Simulation summary

1. Zr4IrPt (P4/mcc), neutral Pt interstitial, 24-atom cell: HSEsol (remark: doubtful: the average over energy may be far from the value at the Fermi level itself, and can even change the other way) average DOS within approximately ±0.4 eV of the Fermi level 0.776 states/eV per atom
2. WO3 (P63/mcm): DD-r2SCANH computed largest gap near E_F 2.943 eV, computed E_gap (HOMO-LUMO) 2.943 eV; vs experiment: WO3 (P21/c): band gap 2.7 eV (indirect)
3. Ca4 Mo1 O16 Se1 W2 (P2): r²SCAN average bond length from Mo to its 4 closest atoms 1.781 Å, average bond length from Se to its 4 closest atoms 1.662 Å
4. Au1 Hf1 In1 (P-6m2): HSE06 (remark: doubtful: it includes the strain energy of another functional's geometry) formation energy -0.34 eV per atom
5. ZrTi3Te8, neutral Te vacancy (next to 2 Ti and 1 Zr) in a sheet, 36-atom cell, from the pure elements: GGA-PBEsol E_form 1.84 eV
6. Au2 In2 Sn1 (P-3m1), substitutional lithium on the gold site, 1 in 12: HSE06 (remark: doubtful: it includes the strain energy of another functional's geometry) substitution energy -0.32 eV
7. Mg2 Pt1 Sn1 (P4/mmm), substitutional aluminum on the platinum site, 1 in 8: MGGAC average DOS within approximately ±0.4 eV of the Fermi level 0.331 states/eV per atom
8. Au2 Ga2 Sn1 Sr1 (11-20) surface (P-3m1), 9.0 Å film: r2SCAN+SOC work function φ 3.78 eV
9. Mo1 W3 (100) surface (P4/nmm), 7.9 Å film: HSE06 computed VBM–CBM gap 0.00 eV
10. Ag3 N1 O3 Se1 (R3c), substitutional tin on the selenium site, 1 in 4: r²SCAN (remark: doubtful) net magnetic moment of the simulation cell (spin only) 2 μ_B
11. Hf1 O3 Pb1 (11-20) surface (R-3), 11.0 Å film: r²SCAN electron affinity (EA) 2.40 eV
12. SrCaMg8Ge6 (I4/mmm): r²SCAN formation energy -0.44 eV per atom
13. Al3 B5 N5 P3 (Cm), neutral vacant boron site (site 1 of 5), 32-atom cell: HSE06+D3(BJ) (remark: doubtful: the cell, or its vacuum, may be too small for this result) computed largest gap near E_F 1.779 eV, net magnetic moment of the simulation cell (spin only) 0.500 μ_B, maximum site-projected spin moment 0.094 μ_B
14. C1 N3 Nb3 Ti1 (11-20) surface (R3m), 4.6 Å film: SevenNet-0 (machine-learned potential) surface energy per unit area 1.97 J/m^2
15. Ca4SnGeTe6 (C2/m): GGA-PBEsol formation energy -1.13 eV per atom
16. Al3 As5 In2 (010) surface (Cm), 6.2 Å film: r²SCAN surface energy per unit area 0.77 J/m^2